First-principles data

*CH3CH → *CH3C + *H over Ir(100) was studied in harmonic transition-state theory on RPBE//rev-vdW-DF2, where its log10 of the rate constant of the forward reaction in s⁻¹ at 200 °C equals 12.0, its log10 of the rate constant of the forward reaction in s⁻¹ at 300 °C equals 12.2, its log10 of the rate constant of the forward reaction in s⁻¹ at 400 °C equals 12.4 and its log10 of the site-normalized backward rate constant in s⁻¹ at unit coverages, 300 °C equals 4.2.